Formula & Symmetry & Method & Result \\
\hline
KCr(C2O4)2·2H2O & C2/m & r2SCAN+U & net magnetic moment 0.15 μB per atom \\
KZn2(HPO4)(PO4) & P-1 & r²SCAN & mean Bader charge (K) 0.90 e; mean Bader charge (Zn) 1.41 e; mean Bader charge (H) 0.66 e; mean Bader charge (P) 3.88 e; mean Bader charge (O) -1.52 e \\
NaLi2Bi3S6 & C2/m & HSE & calculated least direct gap 2.10 eV; calculated band gap with spin-orbit coupling 1.39 eV; calculated least direct gap with spin-orbit coupling 1.41 eV \\
Ba2CaYSe4 & P2/m & r2SCAN+rVV10 & daylight through a 10 nm film 94 %; width of hyperbolic range 0.00 eV; mean interband ε2 from 800 to 2500 nm 0.65 \\